| Compound | Case | Method | Remark | Centroid of the O K-edge X-ray absorption spectrum from 528 to 548 eV, broadened by 1 eV, aligned to the experimental peak of ZnO and averaged over the 3 O sites coordinated by 1 In and 1 Ga [eV] | Normalized first moment of the O K-edge absorption spectrum over 528–548 eV (1 eV broadening, calibrated to the measured ZnO peak, 3-site average for O bound to 1 In, 1 Ga and 1 Zn) [eV] | Mean shift of the O K-edge absorption onset relative to the same atom in the defect-free structure (16 sites) [eV] | O K-edge absorption onset shift relative to the same atom without the defect, minimum over 16 sites [eV] | ΔE$_{onset}$ (O K-edge XAS, same atom with defect minus without, max over 16 sites) [eV] | Standard deviation (1σ) of the O K-edge absorption onset shift over 16 sites [eV] |
|---|---|---|---|---|---|---|---|---|---|
| melt-quenched amorphous InGaZnO$_4$ (quench rate 270 K/ps) | hydroxyl's O at interstitial H (charge +1) | LAK with a full core hole on r²SCAN geometries | such values missed their lab check; a learned potential made the glass; some sites include a lasting rearrangement of the glass | 539.48 | 539.51 | 2.02 | 1.51 | 2.69 | 0.36 |